Computed values

Within r2SCAN, LiB2C5N(010) surface (space group Imm2, orthorhombic) is found to have an ionization potential of 2.39 eV.